Calculated properties

According to HSE06 ΔSCF on r²SCAN geometries, silicon replacing indium paired with nitrogen replacing oxygen (SiIn–NO) in bixbyite indium sesquioxide [No. 206] (charge 0, on the In site with 6 O at 2.13 to 2.23 Å, atom: N with 1 Si at 1.72 Å and 3 In at 2.20 to 2.22 Å, part of the defect) (remark: such values missed their lab check) has a core-level N 1s binding-energy shift (relative to N on O's site at charge -1) of 0.75 eV. According to PBEsol at r²SCAN's lattice, the carbon self-interstitial paired with magnesium replacing silicon (Cᵢ–Mg_Si) in 4H-carborundum (4H polytype, charge state -2, point group Cs) has a bond length C-C (at the defect) of 1.339 Å. At the harmonic transition-state theory on rev-vdW-DF2 level, H-H bond scission in adsorbed H₂ to give 2 H* on Mo(110) precovered by 8.0 O nm⁻² (A = 1.12 nm²) (remark: this method missed its lab check on clean surfaces' barriers; getting through the layer probably has a higher barrier) shows a log10 of the forward rate constant in s⁻¹ (200 °C) of 11.6, a log10 of the forward rate constant in s⁻¹ (300 °C) of 11.4, a log10 of the forward rate constant in s⁻¹ (400 °C) of 11.2, a log10 of the backward rate constant in s⁻¹ (300 °C, per site at unit coverages) of 6.6 and a log10 of the reaction probability per collision from the gas (300 °C, if the layer doesn't block it) of -0.9. At the ωB97X-D3(BJ) level, gaseous GaMe(NHMe)⁻ (singlet, anion of: methyl(methylamido)gallium) shows a zero-point energy of 2.354 eV.